formula & space group & case & functional & result \\
\hline
Cl1 F2 O1 P1 & Pnma, No. 62 & (011)-oriented surface & r2SCAN+rVV10 & surface energy 0.11 J m-2 \\
C2 Hf3 Pb1 & P6$_{3}$/mmc, No. 194 & - & r2SCAN meta-GGA & bulk modulus 160 GPa \\
Bi2 Cl7 Li1 & P$\bar{1}$, No. 2 & (101)-oriented surface & r2SCAN+rVV10 & surface energy 0.21 J m-2 \\
Zr4Zn2O & C2/m & (20-3) surface & r2SCAN meta-GGA & vacuum work function 3.61 eV \\
α-copper(II) orthovanadate & - & - & r2SCAN+rVV10 & magnetic moment per atom 0.00 μ_B/atom \\
Na5Ni9O16 & P2/m & - & r2SCAN meta-GGA & formation energy -1.28 eV/atom \\
LiLa12Co6 & Im-3 & - & r2SCAN meta-GGA & calculated energy band gap 0.00 eV \\
Cd1 Mg2 Se3 & Cc, No. 9 & - & HSE06 hybrid DFT & calculated energy band gap 2.84 eV \\